Computed values

With r2SCAN+rVV10, we obtain for Cl_{i}^0 in AgTl2CrCl6 in C2/m, No. 12 (30-atom cell, chemical potentials of the pure elements) (remark: doubtful: it includes the strain energy of another functional's geometry) an E_form of 0.71 eV.
Calculations on Zr_{Mo}^0 in Zr4MoIn3 in P4/mmm, No. 123 (32-atom cell, chemical potentials of the pure elements) with DFT-LDA (remark: doubtful: it includes the strain energy of another functional's geometry) yield an E_form of 0.33 eV.
Calculations on K_{i}^0 in K2AgCoH6 in P-3m1, No. 164 (30-atom cell, chemical potentials of the pure elements) with DFT-LDA (remark: doubtful: it includes the strain energy of another functional's geometry) yield an E_form of 0.67 eV.
Calculations on a neutral S vacancy (site 4 of 4) in VMo2TaS8 in P-6m2 (36-atom cell, from the pure elements) with SevenNet-0 (machine-learned potential) (remark: doubtful: it includes the strain energy of another functional's geometry) yield an E_form of 1.11 eV.
With r²SCAN, we obtain for V_{Se}^0 (site 2 of 8) in TaTi2SnSe8 in P3m1, No. 156 (36-atom cell, chemical potentials of the pure elements) (remark: doubtful: it includes the strain energy of another functional's geometry) an E_form of 1.16 eV.
With PET-MAD-S 1.6 (machine-learned potential), we obtain for Vac_{Ta}^0 (site 1 of 3) in Ta4NbV3C8 in Pmm2, No. 25 (32-atom cell, chemical potentials of the pure elements) an E_form of 4.42 eV.
Calculations on Li_{i}^0 in SnSi5 in Cmc21, No. 36 (36-atom host supercell, Sn-rich regime) with r²SCAN yield an E_form of -0.11 eV.
With r²SCAN, we obtain for a neutral Co vacancy (next to 6 Co and 6 Ni) in Co2PtNi3 in C2/m (36-atom cell, from the pure elements) (remark: doubtful: it includes the strain energy of another functional's geometry) an E_form of 1.43 eV.
Calculations on V_{La}^0 in BaLa2Pt in R-3m, No. 166 (28-atom cell, chemical potentials of the pure elements) with r2SCAN+D3(BJ)-ATM yield an E_form of 1.97 eV.
With GGA-PBEsol, we obtain for Sr_{Ca}^0 (next to 4 Ba, 6 Ca and 2 Sr) in Ba3Sr3Ca8 in P-1, No. 2 (28-atom cell, chemical potentials of the pure elements) an E_form of 0.00 eV.
With r2SCAN+rVV10, we obtain for a neutral F vacancy (site 5 of 6) in BaBi2F12 in P-1 (30-atom cell, from the pure elements) (remark: doubtful: a label or description may not fit the structure that was computed) an E_form of 2.47 eV.
Calculations on V_{Nb}^0 in Nb2PtGa3 in P63/mmc, No. 194 (36-atom cell, chemical potentials of the pure elements) with GGA-PBEsol yield an E_form of 2.90 eV.
Calculations on V_{Ni}^0 in SrPtNiGa2 in P4/nmm, No. 129 (30-atom cell, chemical potentials of the pure elements) with HSE (remark: doubtful: it includes the strain energy of another functional's geometry) yield an E_form of 0.46 eV.
With DFT-LDA, we obtain for a neutral Se vacancy (next to 4 Sr and 2 Y) in Sr4YSe5 in I4/m (30-atom cell, from the pure elements) (remark: doubtful: it includes the strain energy of another functional's geometry) an E_form of 4.65 eV.
Calculations on Cu_{Pt}^0 (site 2 of 4) in Pt7Cu4 in P-1, No. 2 (33-atom host supercell, Cu-rich regime) with SevenNet-0 (machine-learned potential) yield an E_form of -0.24 eV.
Calculations on H_{i}^0 in In4PAs3 in Pm, No. 6 (32-atom cell, chemical potentials of the pure elements) with PET-OMat-S (machine-learned potential) yield an E_form of 0.67 eV.
Calculations on V_{Si}^0 (site 3 of 7) in Sn5Si7 in Pmm2, No. 25 (24-atom host supercell, Sn-rich regime) with DFT-LDA yield an E_form of 2.55 eV.
Calculations on V_{Au}^0 (8-fold site) in LaAu5Ga2Sn in P4/mmm, No. 123 (36-atom cell, chemical potentials of the pure elements) with HSE (remark: doubtful: it includes the strain energy of another functional's geometry) yield an E_form of 0.72 eV.
Calculations on Te_{Sr}^0 (next to 2 Ge, 3 I and 1 Te) in Sr4GeTeI2 in P2/m, No. 10 (32-atom cell, chemical potentials of the pure elements) with DFT-LDA (remark: doubtful: it includes the strain energy of another functional's geometry) yield an E_form of 0.85 eV.
Calculations on Zn_{Y}^0 in YPt2Zn in P4/mmm, No. 123 (32-atom cell, chemical potentials of the pure elements) with r2SCAN+SOC yield an E_form of 2.21 eV.
Calculations on V_{Rh}^0 (8-fold site) in Hf3Rh4In in R-3m, No. 166 (32-atom cell, chemical potentials of the pure elements) with r2SCAN+SOC (remark: doubtful: it includes the strain energy of another functional's geometry) yield an E_form of 1.52 eV.
With GGA-PBEsol, we obtain for Fe_{Co}^0 in Hf2FeIr2CoGa2 in P-4m2, No. 115 (32-atom cell, chemical potentials of the pure elements) (remark: doubtful) an E_form of 0.20 eV.
With r2SCAN+D3(BJ), we obtain for a neutral Si vacancy in Y3Rh9Sn3Si2 in P-62m (34-atom cell, from the pure elements) an E_form of 3.33 eV.
Calculations on a neutral U vacancy in U2PtC2 in I4/mmm (25-atom cell, from the pure elements) with r²SCAN (remark: doubtful) yield an E_form of 4.56 eV.
With r²SCAN, we obtain for Ga_{Al}^0 in In2GaAl2N5 in I-4m2, No. 119 (50-atom cell, chemical potentials of the pure elements) an E_form of 1.88 eV.
With r2SCAN+D3(BJ), we obtain for V_{Se}^0 (next to 2 Ir and 1 Ni) in IrNiSe4 in C2/m, No. 12 (36-atom cell, chemical potentials of the pure elements) an E_form of 1.92 eV.
Calculations on As_{Ga}^0 (site 2 of 2) in Ga3Al5As8 in Cm, No. 8 (64-atom cell, chemical potentials of the pure elements) with DFT-LDA (remark: doubtful: it includes the strain energy of another functional's geometry) yield an E_form of 1.93 eV.
Calculations on H_{i}^0 in Mg3HfNi4 in P4/mmm, No. 123 (32-atom cell, chemical potentials of the pure elements) with r2SCAN+SOC (remark: doubtful: it includes the strain energy of another functional's geometry) yield an E_form of -0.26 eV.
With rVV10, we obtain for V_{Hf}^0 in HfSbSe4 in C2/m, No. 12 (36-atom cell, chemical potentials of the pure elements) an E_form of 6.55 eV.
Calculations on Cu_{i}^0 in NaLa2TlTe4 in P2/m, No. 10 (32-atom cell, chemical potentials of the pure elements) with vdW-DF3-opt2 (remark: doubtful: it includes the strain energy of another functional's geometry) yield an E_form of 1.23 eV.
With MS2, we obtain for V_{Hg}^0 in KNaHg2Br6 in R-3, No. 148 (40-atom cell, chemical potentials of the pure elements) (remark: doubtful: it includes the strain energy of another functional's geometry) an E_form of 2.81 eV.
Calculations on V_{Zr}^0 (17-fold site) in Zr5Pb3O in P63/mcm, No. 193 (36-atom cell, chemical potentials of the pure elements) with HSE (remark: doubtful: it includes the strain energy of another functional's geometry) yield an E_form of 1.25 eV.